Calculated properties

We ran PBE+D3(BJ) on In3GaSe4 (P3m1) (+1.2% uniaxial strain along [1-100]) and found that its mean transverse strain is -0.297 %. We ran PBE+D3(BJ) on trigonal Sn4GeSe10 (No. 164) (+1.2% uniaxial deformation along [1-100]) and found that its mean transverse strain is -0.406 %. When hexagonal LaCrGe3 (No. 194) (-1.5% uniaxial deformation along [11-20]) is calculated with DFT-PBE, the mean transverse strain is 0.352 %. We ran DFT-PBE on tetragonal Cr2Fe2C (No. 123) (-1% uniaxial deformation along [001]) (remark: doubtful) and found that its mean transverse strain is 0.146 %. When BiVS4 (P-6m2) (+1.2% uniaxial strain along [1-100]) is calculated with PBE+D3(BJ), the mean transverse strain is -0.514 %. We ran DFT-PBEsol on AuZn2 (I4/mmm) (+1.5% uniaxial strain along [110]) and found that its mean transverse strain is -0.441 %. When trigonal CaAl2Ge2 (No. 164) (-0.8% uniaxial deformation along [0001]) is calculated with DFT-PBE, the mean transverse strain is 0.139 %. When trigonal Sr3Nb2TiO9 (No. 164) (-0.75% uniaxial deformation along [0001]) is calculated with DFT-PBEsol, the mean transverse strain is 0.240 %.